* Y4IrPd2 (R-3m): DFT (r2SCAN) calculated band gap with SOC 0.00 eV
* monoclinic Na<sub>3</sub>GaH<sub>2</sub>P<sub>2</sub>O<sub>9</sub> (C2/m): DFT (r2SCAN) mean Bader basin volume V<sub>Bader</sub> of Na 8.5 Å3, mean Bader basin volume V<sub>Bader</sub> of Ga 6.8 Å3, mean Bader basin volume V<sub>Bader</sub> of H 2.1 Å3, mean Bader basin volume V<sub>Bader</sub> of P 2.9 Å3, mean Bader basin volume V<sub>Bader</sub> of O 16.4 Å3
* tetragonal intermetallic TaCo<sub>9</sub>Al<sub>2</sub> (P4/mmm): r2SCAN+SOC anisotropy constant K -0.91 MJ/m³, magnetocrystalline anisotropy energy -0.089 meV per magnetic atom, spin contribution to the magnetization 1.12 T
* orthorhombic CaPdSi (calcium palladium silicide) (Imm2): DFT (r2SCAN) elastic stiffness C11 162 GPa, elastic stiffness C12 51.1 GPa, elastic stiffness C13 83.6 GPa, elastic stiffness C22 144 GPa, elastic stiffness C23 54.8 GPa, elastic stiffness C33 135 GPa
* Zr2WCo3 (R-3m): DFT (r2SCAN) heat of formation -0.13 eV/atom
* cubic Na<sub>2</sub>Pd<sub>6</sub>P (sodium palladium phosphide) (Fm-3m): DFT (r2SCAN) nearest-neighbour bond length d(Pd–P) 2.23 Å, nearest-neighbour bond length d(Na–Pd) 2.97 Å
* rhombohedral Li<sub>3</sub>Sc<sub>3</sub>ZrS<sub>8</sub> (lithium scandium zirconium sulfide) (R-3m): DFT (r2SCAN) principal EFG component V<sub>zz</sub> at the Li site 0.015 ×10²¹ V/m², lithium electric field gradient (EFG) asymmetry parameter 0.70, size of the Li NMR quadrupolar coupling C<sub>Q</sub> 0.014 MHz, highest zero-field quadrupole resonance frequency of the Li nuclei 0.008 MHz, principal EFG component V<sub>zz</sub> at the Sc site 0.063 ×10²¹ V/m², scandium electric field gradient (EFG) asymmetry parameter 0.72
* orthorhombic TlSm<sub>2</sub>F<sub>7</sub> (thallium samarium fluoride) (Cmmm): DFT (r2SCAN) m<sub>e</sub>* 1.20 m_e
* Y2GaSb (Cmcm): r2SCAN+rVV10 volume 26.9 Å³ per atom
* monoclinic UCuSb<sub>2</sub> (uranium copper antimonide) (P2<sub>1</sub>/m): DFT (r2SCAN) average net Bader charge per U atom 1.48 e, average net Bader charge per Cu atom -0.13 e, average net Bader charge per Sb atom -0.68 e
* hexagonal Ba<sub>2</sub>Au<sub>2</sub>SnAs (barium gold tin arsenide) (P-6m2): DFT (r2SCAN) ħω_p (intraband, unscreened) 3.06 eV, minimum unscreened ħω_p over polarizations 0.47 eV, ħω of the lowest plasmon 10.61 eV, solar absorptance of an opaque sample 56 %, T<sub>lum</sub> (film thickness 10 nm) 41 %, width of the hyperbolic region 0.35 eV
* trigonal LiLaBe<sub>2</sub>H<sub>8</sub> (lithium lanthanum beryllium hydride) (P-3): DFT (r2SCAN) nearest-neighbour bond length d(Be–H) 1.41 Å, nearest-neighbour bond length d(Li–H) 1.93 Å, nearest-neighbour bond length d(La–H) 2.40 Å
* cubic intermetallic ScZrAgIn (F-43m): DFT (r2SCAN) per-atom electron population of the occupied In(5s) states 1.2, indium 5s band centre (filled states only, Fermi level at zero) -6.14 eV, per-atom electron population of the occupied In(5p) states 2.8, indium 5p band centre (filled states only, Fermi level at zero) -2.28 eV
* monoclinic RbKZrO<sub>3</sub> (rubidium potassium zirconium oxide) (C2/c): DFT (r2SCAN) hull distance 8 meV per atom, cohesive energy 5.31 eV/atom, crystal density 3.77 g/cm3
* CsKReF6 (P-31c): r2SCAN shifted to the HSE06 gap E<sub>onset</sub> (direct absorption, α = 1/μm) 7.19 eV, calculated E<sub>onset</sub> − E<sub>g</sub> 2.96 eV, E<sub>onset</sub> (direct absorption, α = 10/μm) 8.22 eV, α<sub>direct</sub> at λ = 589 nm 0.00 per μm, theoretical maximum power conversion efficiency of a 0.5 μm thick solar cell from direct absorption 0.0 %
* monoclinic Tl<sub>5</sub>At<sub>3</sub>Br<sub>2</sub> (C2/m): r2SCAN+rVV10 calculated energy band gap 1.91 eV
* monoclinic C<sub>9</sub>H<sub>16</sub>O<sub>5</sub> (P2<sub>1</sub>): r2SCAN+rVV10 m<sub>e</sub>* 2.10 m_e
* monoclinic K<sub>2</sub>BaZn<sub>2</sub>S<sub>4</sub> (potassium barium zinc sulfide) (C2/m): r2SCAN+rVV10 energy offset between the first and second valence bands 0.12 eV
* monoclinic C<sub>17</sub>H<sub>12</sub>O<sub>5</sub> (P2<sub>1</sub>): hybrid DFT (HSE06) calculated energy band gap 3.24 eV
* orthorhombic SrY<sub>2</sub>Se<sub>4</sub> (strontium yttrium selenide) (Pnma): r2SCAN+rVV10 shifted to the HSE06 gap n<sub>∞</sub> 2.48, high-frequency relative permittivity 6.15, refractive index at a wavelength of 589 nm 2.66, optical anisotropy Δn in the long-wavelength limit 0.047, birefringence at 589 nm 0.063, E<sub>onset</sub> (direct absorption, α = 1/μm) 2.93 eV
* cubic K<sub>4</sub>CaMn<sub>3</sub>F<sub>12</sub> (potassium calcium manganese fluoride) (Im-3m): r2SCAN+U nearest-neighbour bond length d(Mn–F) 2.06 Å, nearest-neighbour bond length d(Ca–F) 2.19 Å, nearest-neighbour bond length d(K–F) 3.01 Å
* SrIrP (P213): DFT (r2SCAN) average net Bader charge per Sr atom 1.40 e, average net Bader charge per Ir atom -0.94 e, average net Bader charge per P atom -0.46 e
* Li4ThSe4 (C2/m): DFT (r2SCAN) energy offset between the first and second valence bands 0.10 eV
* layered perovskite TiLaNaO<sub>4</sub>: DFT (r2SCAN) m<sub>e</sub>* (DOS) 2.5 m_e, effective DOS N<sub>c</sub> (T = 300 K) 9.9e+19 cm⁻³, E<sub>CB2</sub> − E<sub>CB1</sub> 0.00 eV, effective mass of a hole (m*<sub>h</sub>) 6.7 m_e, hole density-of-states effective mass 14 m_e, effective density of states for holes at T = 300 K 1.3e+21 cm⁻³